| compound | space group | case | method | remark | result | measured |
|---|---|---|---|---|---|---|
| WGe2 | Fddd | - | PBEsol | - | calculated density 12.15 g/cm3; mean nearest-neighbour distance 2.664 Å; unit-cell parameter a 4.769 Å; lattice parameter b 8.254 Å; c lattice constant 9.139 Å; average of the 10 shortest interatomic distances from the W site 2.720 Å | WGe2 (MoSi2 type, I4/mmm): density 12.1 g/cm³ (X-ray density, Ge-rich limit of homogeneity range, X-ray powder diffraction) |
| TiZrTaSe₆ | No. 156 | - | rVV10 | - | mean atomic volume 23.7 Å^3/atom | - |
| BaRhO₆Br | No. 149 | - | PBEsol | doubtful: two programs disagree under PBEsol | computed Eg 0.48 eV | - |
| Zr₃TaNb₈ | No. 160 | - | HSE06 | - | computed Eg 0.00 eV | - |
| Mn₂SnGe | No. 107 | +2% biaxial strain parallel to (001) | rev-vdW-DF2 | - | DOS within ~0.2 eV of EF 0.805 states/eV per atom; ⟨vF⟩ 1.329 10⁵ m/s | - |
| Ti₅Co₆Cu | No. 71 | - | BEEF-vdW | doubtful: it includes the strain energy of another functional's geometry | E_form -0.32 eV per atom | - |
| WIrNi₄ | No. 216 | -0.5% biaxial strain parallel to (001) | OFR2 | - | DOS within ~0.2 eV of EF 1.055 states/eV per atom | - |
| NbTi₆Mo | No. 123 | - | SevenNet-l3i5 (machine-learned potential) | - | B0 137 GPa | - |
| HfZr3Si8 | Pm | - | BEEF-vdW | - | DOS within ~0.4 eV of EF 0.277 states/eV per atom | - |
| Ca₂HgO₃ | No. 164 | - | LDA | doubtful: it includes the strain energy of another functional's geometry | E_form -2.37 eV per atom | - |
| Ru₉Pt | No. 187 | - | PET-OMat-S (machine-learned potential) | - | wavenumber of the lowest-lying optical phonon at the Brillouin zone centre (negative if imaginary) 46.95 cm^-1 | - |
| TaRuCoAl9 | R3 | - | PET-OMat-S (machine-learned potential) | - | polycrystalline shear modulus in the Voigt-Reuss-Hill approximation 56.27 GPa; Hill Young's modulus EH 145.6 GPa; C11 168.2 GPa; C12 91.77 GPa; C13 78.12 GPa; C33 234.6 GPa | - |